Calculated properties

1. 3-layer stack of α-In2Se3-type In2S3 (fourfold side down) in AbBcA BaAcB AbBcA stacking, sites lettered from the bottom, anions in capitals: rev-vdW-DF2 with spin-orbit coupling (remark: not checked against measurements; rough, as the gap is nearly or fully closed) mean electrostatic potential at the atomic positions in layer 2 referenced to that in layer 1 (bottom layer counted first) -742.9 mV, mean electrostatic potential at the atomic positions in layer 3 referenced to that in layer 2 (bottom layer counted first) -713.9 mV
2. WS2 multilayer (6 layers, AbA/BcB/AbA/BcB/CaC/BcB stacking, bottom to top), sites lettered from the bottom, anions in capitals: rev-vdW-DF2 (remark: not checked against measurements) mean electrostatic potential at the atomic positions in layer 2 referenced to that in layer 1 (bottom layer counted first) -51.4 mV, mean electrostatic potential at the atomic positions in layer 3 referenced to that in layer 2 (bottom layer counted first) 59.9 mV, mean electrostatic potential at the atomic positions in layer 4 referenced to that in layer 3 (bottom layer counted first) -60.7 mV, mean electrostatic potential at the atomic positions in layer 5 referenced to that in layer 4 (bottom layer counted first) -60.3 mV, mean electrostatic potential at the atomic positions in layer 6 referenced to that in layer 5 (bottom layer counted first) 51.4 mV
3. 5-layer stack of InSe in AbbA BccB CaaC AbbA CaaC stacking, sites lettered from the bottom, anions in capitals: LDA (remark: not checked against measurements) mean electrostatic potential at the atomic positions in layer 2 referenced to that in layer 1 (bottom layer counted first) 7.7 mV, mean electrostatic potential at the atomic positions in layer 3 referenced to that in layer 2 (bottom layer counted first) -8.7 mV, mean electrostatic potential at the atomic positions in layer 4 referenced to that in layer 3 (bottom layer counted first) -16.9 mV, mean electrostatic potential at the atomic positions in layer 5 referenced to that in layer 4 (bottom layer counted first) -2.1 mV
4. AbA CaC AbA BcB AbA BcB-stacked 6-layer MoS2, sites lettered from the bottom, anions in capitals: optB86b-vdW (remark: not checked against measurements) mean electrostatic potential at the atomic positions in layer 2 referenced to that in layer 1 (bottom layer counted first) 65.4 mV, mean electrostatic potential at the atomic positions in layer 3 referenced to that in layer 2 (bottom layer counted first) -58.2 mV, mean electrostatic potential at the atomic positions in layer 4 referenced to that in layer 3 (bottom layer counted first) -57.9 mV, mean electrostatic potential at the atomic positions in layer 5 referenced to that in layer 4 (bottom layer counted first) 56.5 mV, mean electrostatic potential at the atomic positions in layer 6 referenced to that in layer 5 (bottom layer counted first) -65.3 mV
5. a 6-layer stack of WSe2 in AbA CaC AbA BcB AbA BcB stacking, sites lettered from the bottom, anions in capitals: HSE06 on r²SCAN+rVV10 geometries (remark: not checked against measurements) mean electrostatic potential at the atomic positions in layer 2 referenced to that in layer 1 (bottom layer counted first) 51.4 mV, mean electrostatic potential at the atomic positions in layer 3 referenced to that in layer 2 (bottom layer counted first) -45.1 mV, mean electrostatic potential at the atomic positions in layer 4 referenced to that in layer 3 (bottom layer counted first) -45.1 mV, mean electrostatic potential at the atomic positions in layer 5 referenced to that in layer 4 (bottom layer counted first) 43.9 mV, mean electrostatic potential at the atomic positions in layer 6 referenced to that in layer 5 (bottom layer counted first) -51.3 mV
6. 5L MoSe2 with layer sequence AbA–BcB–CaC–BcB–CaC (bottom to top), sites lettered from the bottom, anions in capitals: rev-vdW-DF2 with spin-orbit coupling (remark: not checked against measurements) mean electrostatic potential at the atomic positions in layer 2 referenced to that in layer 1 (bottom layer counted first) -43.6 mV, mean electrostatic potential at the atomic positions in layer 3 referenced to that in layer 2 (bottom layer counted first) -52.0 mV, mean electrostatic potential at the atomic positions in layer 4 referenced to that in layer 3 (bottom layer counted first) 49.7 mV, mean electrostatic potential at the atomic positions in layer 5 referenced to that in layer 4 (bottom layer counted first) -61.0 mV